Simulation summary

1. AlH$_2$F on Al/Ru-terminated RuAl(110): optB88-vdW//rev-vdW-DF2 (remark: the same calculation in rev-vdW-DF2 missed its lab check on binding energies) ΔG$_{ads}$ (harmonic approximation, 200 °C, 10 Pa) -2.39 eV, ΔG$_{ads}$ (harmonic approximation, 300 °C, 10 Pa) -2.15 eV, ΔG$_{ads}$ (harmonic approximation, 400 °C, 10 Pa) -1.91 eV
2. Al(CH3CH(CH2)CH3)Cl2 adsorbed on Al/Cu-terminated η2-CuAl(001) (axes b < c < a): r2SCAN+rVV10//rev-vdW-DF2 (remark: the same calculation in rev-vdW-DF2 missed its lab check on binding energies) ΔG$_{ads}$ (harmonic approximation, 200 °C, 10 Pa) -1.00 eV, ΔG$_{ads}$ (harmonic approximation, 300 °C, 10 Pa) -0.71 eV, ΔG$_{ads}$ (harmonic approximation, 400 °C, 10 Pa) -0.43 eV
3. CH$_3$CHCH$_2$* on Si-terminated Mo$_5$Si$_3$(110): rev-vdW-DF2 (remark: this method missed its lab check on binding energies) ΔG$_{ads}$ (harmonic approximation, 200 °C, 10 Pa) -0.05 eV, ΔG$_{ads}$ (harmonic approximation, 300 °C, 10 Pa) 0.22 eV, ΔG$_{ads}$ (harmonic approximation, 400 °C, 10 Pa) 0.49 eV
4. Al(CH$_3$O)I$_2$ adsorbed on Al-terminated D023-ZrAl$_3$(110): optB88-vdW//rev-vdW-DF2 (remark: the same calculation in rev-vdW-DF2 missed its lab check on binding energies) ΔG$_{ads}$ (harmonic approximation, 200 °C, 10 Pa) -1.59 eV, ΔG$_{ads}$ (harmonic approximation, 300 °C, 10 Pa) -1.30 eV, ΔG$_{ads}$ (harmonic approximation, 400 °C, 10 Pa) -1.01 eV
5. AlHI2 adsorbed on Al/Cu-terminated θ-CuAl2(101): optB88-vdW//rev-vdW-DF2 (remark: the same calculation in rev-vdW-DF2 missed its lab check on binding energies) ΔG$_{ads}$ (harmonic approximation, 200 °C, 10 Pa) -0.46 eV, ΔG$_{ads}$ (harmonic approximation, 300 °C, 10 Pa) -0.20 eV, ΔG$_{ads}$ (harmonic approximation, 400 °C, 10 Pa) 0.05 eV
6. AlCl3 adsorbed on Al-terminated Ni2Al3(10-11): r2SCAN+rVV10//rev-vdW-DF2 (remark: the same calculation in rev-vdW-DF2 missed its lab check on binding energies) ΔG$_{ads}$ (harmonic approximation, 200 °C, 10 Pa) -1.41 eV, ΔG$_{ads}$ (harmonic approximation, 300 °C, 10 Pa) -1.16 eV, ΔG$_{ads}$ (harmonic approximation, 400 °C, 10 Pa) -0.92 eV
7. Al(C$_2$H$_5$)F$_2$* on Al-terminated NiAl(100): r2SCAN+rVV10//rev-vdW-DF2 (remark: the same calculation in rev-vdW-DF2 missed its lab check on binding energies) ΔG$_{ads}$ (harmonic approximation, 200 °C, 10 Pa) -1.57 eV, ΔG$_{ads}$ (harmonic approximation, 300 °C, 10 Pa) -1.30 eV, ΔG$_{ads}$ (harmonic approximation, 400 °C, 10 Pa) -1.02 eV
8. Rh(CH$_2$CHCH$_2$)(CO)$_2$ adsorbed on the Rh(100) surface: RPBE//rev-vdW-DF2 (remark: the same calculation in rev-vdW-DF2 missed its lab check on binding energies) ΔG$_{ads}$ (harmonic approximation, 200 °C, 10 Pa) -0.31 eV, ΔG$_{ads}$ (harmonic approximation, 300 °C, 10 Pa) 0.00 eV, ΔG$_{ads}$ (harmonic approximation, 400 °C, 10 Pa) 0.29 eV